{"formula": "B2 MnZn", "sg": "Pm-3m, no. 221", "case": "with the lattice vectors of MnAl", "xc": "v2-sregTM", "magnetic moment [μB/atom]": 1.6}
{"formula": "MgSm2Y", "sg": "P4mm, no. 99", "xc": "HISS", "magnetic moment [μB/atom]": 3.7}
{"formula": "NaTbO2", "sg": "I4_1/amd, no. 141", "case": "biaxially strained by +0.5% in the (001) plane", "xc": "PBEsol+SOC", "magnetic moment [μB/atom]": 1.5}
{"formula": "CrPdNi4", "sg": "F-43m, no. 216", "xc": "AM05", "remark": "not the ground state", "magnetic moment [μB/atom]": 0.3}
{"formula": "NiMo3Se8", "sg": "R-3, no. 148", "xc": "DFT-HSE06", "remark": "doubtful", "magnetic moment [μB/atom]": 0.3}
{"formula": "HfMnPt2", "sg": "I4/mmm, no. 139", "xc": "PBEsol+SOC", "magnetic moment [μB/atom]": 0.9}
{"formula": "Fe4Ga4SiGe", "sg": "C2/m, no. 12", "xc": "DFT-HSE06", "remark": "not the ground state", "magnetic moment [μB/atom]": 1.0}
{"formula": "Mn2FeAl3", "sg": "P4/mmm, no. 123", "xc": "optB86b-vdW", "magnetic moment [μB/atom]": 0.7}
{"formula": "Sc2FeRu", "sg": "P4/mmm, no. 123", "xc": "MS0", "magnetic moment [μB/atom]": 0.3}
{"formula": "FeSn2", "sg": "Fmmm, no. 69", "xc": "vdW-DF-cx", "magnetic moment [μB/atom]": 0.0}
{"formula": "VHfS4", "sg": "P-6m2, no. 187", "xc": "MS-B86bl", "magnetic moment [μB/atom]": 0.2}
{"formula": "YbCo2", "sg": "Fd-3m, no. 227", "xc": "DFT-r2SCAN", "magnetic moment [μB/atom]": 1.0}
{"formula": "SrMn2Sb2", "sg": "I4/mmm, no. 139", "case": "under 0.5 GPa", "xc": "DFT-HSE06", "magnetic moment [μB/atom]": 0.0}
{"formula": "KFe2IO6", "sg": "R3, no. 146", "xc": "vdW-DF2", "magnetic moment [μB/atom]": 0.0}
{"formula": "TlFeB2O6", "sg": "R-3", "xc": "DFT-HSE06", "remark": "not the ground state", "magnetic moment [μB/atom]": 0.5}
{"formula": "La2Cr2O3S2", "sg": "I4/mmm, no. 139", "xc": "PBEsol+U", "remark": "not the ground state", "magnetic moment [μB/atom]": 0.9}
{"formula": "Na2MnSnBr6", "sg": "R3", "xc": "HISS", "magnetic moment [μB/atom]": 0.5}
{"formula": "MnPbAl2", "sg": "I4/mmm", "case": "on the lattice of MnGaAl2", "xc": "DFT-HSE06", "magnetic moment [μB/atom]": 0.9}
{"formula": "CuNiH3", "sg": "Pm-3m, no. 221", "case": "with the lattice vectors of LiNiH3", "xc": "DFT-r2SCAN", "magnetic moment [μB/atom]": 0.0}
{"formula": "Cu2NiPbO4", "sg": "P2/m, no. 10", "xc": "TM", "remark": "not the ground state", "magnetic moment [μB/atom]": 0.2}
{"formula": "CoMn3Ni4", "sg": "P4/mmm, no. 123", "case": "+1.6% axial strain in the [110] direction", "xc": "DFT-PBEsol", "remark": "not the ground state", "magnetic moment [μB/atom]": 1.0}
{"formula": "Ni7Cu", "sg": "Fm-3m, no. 225", "xc": "DFT-HSE06", "magnetic moment [μB/atom]": 0.7}
{"formula": "EuFeGe3", "sg": "I4mm", "xc": "DFT-HSE06", "magnetic moment [μB/atom]": 1.8}
{"formula": "VTl2F4", "sg": "I4/mmm, no. 139", "case": "biaxially strained by +0.8% in the (001) plane", "xc": "DFT (LDA)", "magnetic moment [μB/atom]": 0.4}